formula & symmetry & case & theory & remark & result \\
\hline
YTi2Co2 & I4/mmm & Fe substituting for Co, 1 in 10 & hybrid DFT (HSE06) & - & density of states within about 0.4 eV of the Fermi energy 0.656 states/eV per atom \\
Bi$_2$In$_2$STe$_5$ & P2/m, no. 10 & - & mBEEF & - & density of states within about 0.4 eV of the Fermi energy 0.362 states/eV per atom \\
BaNi$_2$Sn$_2$O$_7$ & I4/mmm, no. 139 & neutral Sn-site vacancy, 24 atoms/cell & PBEsol+DMFT & not the ground state & max. long-lived d moment (PM state) 0.840 Bohr magnetons; maximum equal-time d-shell moment 1.398 Bohr magnetons \\
RbCu$_2$VS$_4$ & Ama2, no. 40 & P replacing S (next to 2 Cu and 1 V), substituted fraction x = 1/16 & hybrid DFT (HSE06) & doubtful: the result may have an error that comes from the set-up or the analysis & maximum site-projected spin moment 0.288 Bohr magnetons \\
NbSi$_4$C$_5$ & I$\bar{4}$m2, no. 119 & neutral Si-on-Nb antisite, 50 atoms/cell & DFT (r2SCAN) & doubtful: the cells may differ in a second way, such as a distortion that only some of them made, so their differences needn't come from the stated change & density of states within about 0.4 eV of the Fermi energy 0.137 states/eV per atom \\
InGa$_6$P$_3$As$_4$ & P1, no. 1 & neutral Ga-site vacancy (site 3 of 6), 28 atoms/cell & hybrid DFT (HSE06) & - & calculated largest gap near E$_F$ 1.260 eV; calculated occupied-unoccupied gap 0.000 eV \\
YRuSi & P4/nmm & neutral Si vacancy, 24-atom cell, from the pure elements & vdW-DF-cx & doubtful: it includes the strain energy of another functional's geometry & formation enthalpy 4.51 eV \\
Ge$_2$Si$_2$C & Imm2, no. 44 & Al replacing Si (site 1 of 4), substituted fraction x = 1/20 & PET-OMAD-S (machine-learned potential) & - & energy of substitution 0.56 eV \\
In2HfCl2Br4 & C2/m & (001) surface, 17.9 Å film & OFR2 & - & calculated E$_g$ 2.94 eV \\
YNbN2 & Pnma & (100) surface, 11.2 Å film & hybrid DFT (HSE06) & - & calculated E$_g$ 0.00 eV \\
2H-NiBaO3 & P63/mmc & Se_Ni center, on 1 of 6 sublattice sites & DFT (r2SCAN) & - & unit-cell edge length a 5.665 angstrom; lattice constant c 4.870 angstrom; average distance from the impurity site to the 6 nearest atoms 1.809 angstrom; ΔV$_{atom}$/V$_{atom}$ 2.637 % \\
MnCr$_2$SnO$_6$ & R3, no. 146 & - & WC & - & maximum site-projected spin moment 4.333 Bohr magnetons \\
HfS$_3$ & P2$_1$/m, no. 11 & Ru replacing Hf, substituted fraction x = 1/8 & HSE06+D3 & - & unit-cell edge length a 5.134 angstrom; b-axis lattice constant 3.533 angstrom; lattice constant c 9.100 angstrom; average distance from the impurity site to the 8 nearest atoms 2.527 angstrom; ΔV$_{atom}$/V$_{atom}$ -0.618 % \\
Hf3ZrBi2P2 & P3m1 & (11-20) surface, 3.8 Å film & hybrid DFT (HSE06) & - & work function 4.40 eV \\
InGa$_2$PAs$_2$ & P3m1, no. 156 & neutral As-site vacancy (next to 4 In), 36-atom cell, chemical potentials of the pure elements & MACE-MPA-0 (machine-learned potential) & - & formation enthalpy 1.24 eV \\
(001) SrLaCo surface & Cmcm, no. 63 & t$_{film}$ = 5.9 Å & DFT (r2SCAN) & - & E$_{surf}$ 0.50 J m⁻² \\